1. HfZrO4 (Pc), F on O's site next to W on Hf's site, an ordered alloy, in its lowest form at each charge: HSE06 hybrid DFT (remark: not checked against measurements) relaxation volume ΔV_rel of the -1 charge state, Fermi energy at the valence band edge 5.2 Å^3, relaxation volume at charge -1, Fermi level at the bottom of the conduction band 3.4 Å^3
2. alpha-quartz SiO2 (P3_221), copper incorporated on the silicon sublattice (Cu_Si), most stable geometry for each charge state: HSE06 hybrid DFT (remark: not checked against measurements) relaxation volume ΔV_rel of the -1 charge state, Fermi energy at the valence band edge 7.8 Å^3, relaxation volume at charge -1, Fermi level at the bottom of the conduction band -9.0 Å^3